Simulation summary

r²SCAN predicts that NiMn2N2 in I4/mmm has an elastic shear modulus of 104 GPa and a Young's modulus E of 262 GPa.
r²SCAN predicts that LaPt$_3$Ga$_2$ in P6/mmm has an elastic shear modulus of 73 GPa and a Young's modulus E of 190 GPa.
r²SCAN gives Mn$_2$Ir in Cmcm an elastic shear modulus of 102 GPa and a Young's modulus E of 251 GPa.
r²SCAN gives Zr3As2 in Pnma an elastic shear modulus of 67 GPa and a Young's modulus E of 173 GPa.